Simulation summary

formula & symmetry & system & theory & remark & result \\
\hline
MgTaGe & - & (001) film, about 14 Å thick (on the ordered crystal's own axes), with In for the outermost Mg & HISS & - & theoretical band gap 0.00 eV \\
MgBePbGeP$_4$ & I-4 & - & DFT-r2SCAN & - & mass per unit volume 4.230 g/cm³; mean distance to the closest neighbouring atom 2.307 Å; lattice parameter along the a axis 5.605 Å; cell length c 10.92 Å; avg. distance from Pb to its 4 NNs 2.624 Å; avg. distance from Ge to its 4 NNs 2.334 Å \\
Sc$_3$Cu$_6$Ga$_5$ & C2/m & $\mathrm{Va_{Cu}}^{0}$ defect (next to 5 Cu, 4 Ga and 2 Sc), 28-atom host supercell & HISS & - & average DOS within approximately ±0.4 eV of the Fermi level 0.363 states/eV per atom \\
CaPt$_3$B & P-6m2 & $\mathrm{Pt_{B}}^{0}$ defect, relative to the pure elements, supercell of 30 atoms & DFT-PBEsol & - & defect formation enthalpy ΔH$_f$ 2.48 eV \\
Cd$_5$HgSe$_6$ & Cm & $\mathrm{Cu_{Cd}}$ defect (site 4 of 5), on 1 of 15 sublattice sites & DFT-r2SCAN & doubtful & net spin magnetisation per cell 0.284 μ_B; highest spin moment of any atom 0.107 μ_B \\
LaCu$_2$P$_2$(100) surface & I4/mmm & 11.6 Å thick film & HISS & - & theoretical band gap 0.00 eV \\
MgPd2Cu & Fm-3m & - & DFT-PBEsol & - & theoretical band gap 0.00 eV \\
CuHg$_2$BS$_4$ & I-4 & - & r2SCAN+rVV10 & - & volume 19.0 Å3/atom \\
Ti$_2$TaAl$_3$ & Cmmm & - & DFT-PBEsol & - & average DOS within approximately ±0.2 eV of the Fermi level 0.666 states/eV per atom; shear modulus (VRH average) 76.88 GPa; E$_{Hill}$ 193.8 GPa; isotropic Poisson ratio (VRH) 0.261; longitudinal sound speed in the polycrystalline material 6.177 km s⁻¹; transverse acoustic velocity v$_T$ in polycrystalline form 3.515 km s⁻¹ \\
Ti$_2$Co$_3$Sn$_2$ & R3m & $\mathrm{Cu_{Co}}$ defect (site 3 of 3), on 1 of 12 sublattice sites & DFT-r2SCAN & doubtful: the cells may be in different spin or electronic states, so their differences needn't come from the stated change & substitution energy 0.52 eV \\
Cd3Zn2S5 & Imm2 & (100) surface, 5.9 Å film & DFT (LDA) & doubtful: it includes the strain energy of another functional's geometry & E$_{surf}$ 0.67 J/m² \\
LaYCu$_2$O$_4$(11-20) surface & P-3m1 & 3.7 Å thick film & vdW-DF3-opt2 & doubtful: it includes the strain energy of another functional's geometry & E$_{surf}$ 0.79 J/m² \\
LiO & P4$_2$/mnm & $\mathrm{Na_{Li}}$ defect, on 1 of 16 sublattice sites & DFT-HSE06 & - & lattice parameter along the a axis 4.786 Å; cell length c 3.471 Å; average distance from the dopant site to its 4 nearest neighbors 2.167 Å; volume change per atom 2.571 % \\
Ni$_2$In$_3$Sn & Pn-3m & - & DFT-HSE06 & - & formation energy from the elements -0.22 eV atom⁻¹ \\
Rh$_3$Ga & Pmmn & - & DFT-r2SCAN & - & volume 13.8 Å3/atom \\
Ra2CuPoO6 & Fm-3m & neutral O vacancy, 40-atom cell, from the pure elements & DFT-HSE06 & doubtful: it includes the strain energy of another functional's geometry & defect formation enthalpy ΔH$_f$ -1.07 eV \\
ordered Cs$_{0.5}$Rb$_{1.5}$K$_{0.5}$Na$_{0.5}$As & P3m1 & - & DFT-PBEsol & - & volume 38.3 Å3/atom \\
Y$_3$In$_3$Se$_2$S$_4$ & P1 & - & vdW-DF3-opt2 & - & formation energy from the elements -1.49 eV atom⁻¹ \\
K$_2$MnHgCl$_6$(110) surface & P-1 & 14.4 Å thick film & r2SCAN+rVV10 & not the ground state & VBM depth below vacuum 6.63 eV \\
In$_4$NP$_3$(11-20) surface & P3m1 & 10.0 Å thick film & DFT-r2SCAN & - & VBM depth below vacuum 5.37 eV \\
akimotoite (MgSiO$_3$) & R-3 & $\mathrm{Cd_{Si}}$ defect, on 1 of 8 sublattice sites & r2SCAN+D3(BJ)-ATM & doubtful: it includes the strain energy of another functional's geometry & substitution energy 9.69 eV \\
ordered Mg$_{0.5}$Cd$_{0.5}$S$_{0.5}$Se$_{0.5}$(010) surface & Pm & 18.7 Å thick film & HSE12 & - & VBM depth below vacuum 6.81 eV \\
La$_2$PdNiSb$_2$(11-20) surface & P-6m2 & 4.5 Å thick film & DFT-r2SCAN & - & E$_{surf}$ 0.98 J/m² \\
InGa6AlN8 & P3m1 & neutral N interstitial, 48-atom cell & DFT-HSE06 & - & net spin magnetisation per cell 1 μ_B \\